1. ScSi(010) surface reaction cyclo[C(CH3)(SiH3)CHCHCHCH](ad) → cyclo[C(CH3)(SiH2)CHCHCHCH](ad) + H(ad) (Sc/Si-terminated, axis convention c < a < b): optB88-vdW//rev-vdW-DF2 (remark: not checked against measurements; the program warned about an electronic state) reaction energy (each species adsorbed separately) -0.16 eV
2. SiH2(NEt2)2 adsorbed on Si0.5Ge0.5(100)-(2×1), with one Cl on each dimer atom, coverage 0.41 per nm², intact: r²SCAN+rVV10 (remark: one random arrangement of the alloy) shortest nonbonded distance from adsorbate H to surface Cl 2.81 Å
3. Zn2SiO4 in the amorphous state, reaction Zn-O + H2O → Zn-OH + H-O of one molecule with one Zn-O bond, at one 2.09 Å bond picked for a low product, with the attacked Zn bonded to 4 O, and the leaving O to 1 Si and 2 Zn at angles of 97° and 137° to the bond: transition-state theory on r²SCAN+rVV10 (remark: not checked against measurements; a learned potential made the glass; may be several orders of magnitude too high; the search is unsure in glasses with a metal; rough, as the saddle's unstable mode wasn't resolved; a higher saddle may lie on the way; no tunnelling or back reaction) log10 of the rate constant in s⁻¹ (once the molecule is beside the bond, 25 °C) 1.7, log10 of the rate per bond in s⁻¹ (in equilibrium with the gas at 1 bar, 25 °C) 1.7
4. Pb2ZrTiO6 (space group R3m), interstitial P: DD-RSH-CAM (remark: a lower state may be missing; an unsure finite-size correction; this method missed its lab check) transition level above valence band (+5/+3) 2.29 eV, transition level below conduction band (+5/+3) 2.10 eV